Computed values

Within r2SCAN-L, tetragonal LaZrPd₆ [#123] is found to have a formation energy from the elements of -0.79 eV per atom. Within r2SCAN, cubic TiO (titanium monoxide) [#216] is found to have a crystallographic density Dx of 4.302 g/cm³, an average nearest-neighbour interatomic distance of 2.001 Å, a unit-cell parameter a of 4.620 Å and a shortest interatomic distance involving Ti of 2.001 Å. Experiment gives TiO (phase not stated) a density of 4.958 g/cm³ (298 K). hexagonal ZrMoS₂Te₂ [#187] was studied in vdW-DF-cx, where its near-Fermi-level density of states (DOS, window half-width ≈ 0.2 eV) equals 0.582 states/eV per atom. orthorhombic Ba₂Pd₃O₅ [#65] (P = 15 GPa) was studied in r2SCAN, where its calculated energy band gap equals 0.00 eV. tetragonal Mg₄MnSTe₄ [#82] was studied in LAK (remark: doubtful), where its reciprocal of the direction-averaged inverse hole effective mass equals 0.657 m_e. monoclinic Ge₆Se₅Te [#12] (uniaxially strained by -1.5% along [100]) was studied in r2SCAN, where its E(ε) − E(0) equals 1.243 meV atom⁻¹ and its uniaxial tensile stress (negative in compression) equals -1.030 GPa. Within PBEsol, trigonal Y₂NOCl [#156] is found to have a VRH shear modulus G of 38.49 GPa, a Hill-averaged Young's modulus of 100.3 GPa, a C11 of 175.1 GPa, a C12 of 99.14 GPa and a C13 of 39.02 GPa. orthorhombic Fe₂Mn₃Pt₂Ni [#25] was studied in PBEsol, where its unit-cell parameter a equals 2.888 Å, its cell length b equals 5.703 Å, its c lattice constant equals 5.953 Å, its crystallographic density Dx equals 12.29 g/cm³, its average nearest-neighbour interatomic distance equals 2.458 Å and its minimum first-shell distance around Pt equals 2.594 Å. Ag4Cu3Al [I4/mmm] (+3.6% uniaxial strain along [001], other dimensions held) was studied in EAM (force field), where its E(ε) − E(0) equals 8.385 meV atom⁻¹ and its uniaxial tensile stress (negative in compression) equals 4.764 GPa. Within HSE06, triclinic Sn₄Ge₄SeSTe₆ [#2] (ε_biax = +1.2% in the (001) plane) is found to have a calculated direct band gap of 0.444 eV. Within SCAN, rhombohedral CaSc₂FeSe₆ [#148] is found to have a near-Fermi-level density of states (DOS, window half-width ≈ 0.2 eV) of 0.547 states/eV per atom, a spin polarization near the Fermi level of 37.74 % and a highest spin magnetic moment among all atomic sites of 3.625 μB. PdIn2 [I4/mcm] was studied in HSE06, where its lowest optical-branch frequency at the BZ center (negative for an imaginary mode) equals 77.41 cm^-1.